Ru(MeCp)2 adsorbed on Ru(0001)
functional: rev-vdW-DF2
minimum adsorbate–surface C–Ru distance: 2.31 angstrom
minimum adsorbate–surface H–Ru distance: 1.93 angstrom
longest Ru–C bond in the adsorbed species: 2.22 angstrom
longest C–C bond in the adsorbed species: 1.50 angstrom
carbon–hydrogen bond length in the adsorbate: 1.16 angstrom

periclase (magnesia), Ti interstitial (Ti_i)
functional: HSE06 hybrid DFT
remark: a lower state may be missing; less sure for a partly filled d or f shell; the host's gap may be too narrow; this method missed its lab check
trap level Et − Ev (3+/2+): 4.15 eV
trap depth Ec − Et (3+/2+): 2.39 eV
trap level Et − Ev (2+/1+): 4.93 eV
trap depth Ec − Et (2+/1+): 1.61 eV
trap level Et − Ev (1+/0): 6.21 eV
trap depth Ec − Et (1+/0): 0.32 eV